Calculated properties

crystal & case & functional & remark & 10 eV total electron ionisation (EI) cross-section [Å²] & 12 eV total electron ionisation (EI) cross-section [Å²] & 15 eV total electron ionisation (EI) cross-section [Å²] & 20 eV total electron ionisation (EI) cross-section [Å²] & 30 eV total electron ionisation (EI) cross-section [Å²] & 50 eV total electron ionisation (EI) cross-section [Å²] \\
\hline
gaseous AlMe2(hfac) & name: (hexafluoroacetylacetonato)dimethylaluminium & binary-encounter-Bethe (BEB) theory on Hartree-Fock orbitals with an ωB97M-V threshold & not checked against measurements & 0.0604 & 0.398 & 1.51 & 4.68 & 11.6 & 19.0 \\
gaseous TaCl4(NC4H8) & name: tetrachloro(pyrrolidino)tantalum & binary-encounter-Bethe (BEB) theory on Hartree-Fock orbitals with an ωB97M-V threshold & not checked against measurements; Hartree-Fock's electronic state may differ from DFT's & 0.0678 & 0.392 & 2.66 & 8.84 & 17.7 & 25.1 \\
gaseous Te(SiMe3) & name: (trimethylsilyl)tellurium & binary-encounter-Bethe (BEB) theory on Hartree-Fock orbitals with an ωB97M-V threshold & not checked against measurements & 0.623 & 1.84 & 3.91 & 8.00 & 13.3 & 16.9 \\
gaseous InH(NH2)2 & name: diamidohydridoindium & binary-encounter-Bethe (BEB) theory on Hartree-Fock orbitals with an ωB97M-V threshold & not checked against measurements & 0.146 & 0.613 & 1.74 & 3.71 & 6.43 & 8.99 \\